Simulation summary

- WO₂ (space group P6₃/mmc): r2SCAN+rVV10 ΔEf -2.09 eV per atom; vs measured: WO2 (P21/c): formation enthalpy = -589.9 kJ/mol (298 K)
- MgCdInAsSe₂ (space group R3m): DFT (r2SCAN) ΔEf -0.81 eV per atom
- SrNb₂V₂O₁₁ (space group Cc): DFT (r2SCAN) ΔEf -2.87 eV per atom
- Mn3TiO8 (space group P-1): r2SCAN+U ΔEf -2.19 eV per atom